Calculated properties

DFT (r2SCAN) gives the (100) PbSe₅Sr₄ surface [I4/m] (t_film = 4.9 Å) an IP of 4.34 eV.

DFT-LDA gives the (100) surface of MgAg2GeS4 [I-4] (5.6 Å film) an IP of 5.95 eV.

DFT (r2SCAN) predicts that the (11-20) BiKSeTe surface [R3m] (t_film = 10.9 Å) has an IP of 4.55 eV.

HSEsol predicts that the (010) CuScSrTe₃ surface [P2₁/m] (t_film = 8.4 Å) has an IP of 5.34 eV.

HSE03 gives the (010) scandium(III) selenide surface [P2₁/m] (t_film = 3.8 Å) an IP of 6.54 eV.

WC gives the (11-20) surface of K4HgP2 [R-3m] (11.2 Å film) an IP of 2.01 eV.

hybrid DFT (HSE06) predicts that the (010) thallium trifluoride surface [Pnma] (t_film = 10.6 Å) has an IP of 11.04 eV.

hybrid DFT (HSE06) gives the (010) CGe₄Si₅ surface [Cm] (t_film = 3.7 Å) an IP of 5.47 eV.

r²SCAN+D4 predicts that a freestanding sheet of Bi₂S₃Sb₂Te₃ [P2/m] (1-layer slab) has an IP of 5.21 eV.

HISS+SOC gives the (100) surface of PbB2Se4 [I422] (11.1 Å film) an IP of 6.28 eV.

HISS gives the (11-20) surface of HgZn2S2Se [R3m] (9.8 Å film) an IP of 6.29 eV.

LAK gives the (311) c-silicon surface (6.6-Å-thick slab passivated with hydrogen) an IP of 5.51 eV.

r²SCAN+D3(BJ) gives the (010) surface of AgCuGeSe3 [Cc] (12.1 Å film) an IP of 5.17 eV.

optB86b-vdW predicts that the (001) surface of YS2 [P21/c] (11.6 Å film) has an IP of 5.47 eV.

HISS predicts that the (100) Cs₂MnO₄Rb surface [Imm2] (t_film = 12.5 Å) has an IP of 5.22 eV.

hybrid DFT (HSE06) predicts that the (010) Hg₂S₅Zn₃ surface [Imm2] (t_film = 9.9 Å) has an IP of 6.23 eV.

hybrid DFT (HSE06) gives the (010) surface of BiIn3Se6 [P21/m] (8.3 Å film) an IP of 6.42 eV.

DFT-LDA gives a sheet of Zr4S7Se [Cm] (2 layers) an IP of 6.42 eV.

HSEsol+SOC gives the (11-20) AsInTeZn surface [R3m] (t_film = 10.7 Å) an IP of 5.38 eV.

hybrid DFT (HSE06) gives the (001) Cl₂IRbSn surface [P2₁/m] (t_film = 8.2 Å) an IP of 5.68 eV.

hybrid DFT (HSE06) gives the (110) Br₅InTl₄ surface [I4/m] (t_film = 7.3 Å) an IP of 5.45 eV.

sX-LDA predicts that the (010) surface of Cd4ZnSe2Te3 [Imm2] (6.6 Å film) has an IP of 5.83 eV.

DFT (r2SCAN) gives the (100) surface of BaCaSi [Pnma] (12.7 Å film) an IP of 3.65 eV.

MS0 gives the (11-20) surface of NaLi2LaP2 [P-3m1] (4.3 Å film) an IP of 3.78 eV.